DFT results

According to vdW-DF-cx, MgAg2F8 (I422) has a V/N of 13 Å^3/atom.

At the r2SCAN+D3(BJ) level, C26H10N4 (P-1) (at 6 GPa) shows a distance from C to its farthest first-shell neighbor of 1.442 Å and a volume change of -21.12 %.

At the MS2 level, VCoGe (Pnma) shows a density of states within about 0.4 eV of the Fermi energy of 0.713 states/eV per atom.

At the PBEsol+DMFT level, intermetallic Pd3NiZn2 (P4/mmm, No. 123) shows a calculated electronic band gap of 0.0 eV.

At the vdW-DF-cx level, C4H10NO5Re (Pca21) (at 2 GPa) shows an effective mass of electrons of 6.83 m_e.

According to SevenNet-l3i5+D3(BJ) (machine-learned potential), CaPO3 (R-3) has a V/N of 10 Å^3/atom.

According to GAM, Sn2GeZnSe4 (Pm) has an effective mass of electrons of 0.43 m_e.

At the vdW-DF-C09 level, Ba2IrCuO6 (barium iridium copper oxide) (I4/m, No. 87) (remark: doubtful: a missing or small moment may come from starting with too little spin, or none) shows a net spin moment of 0.0 Bohr magnetons per atom.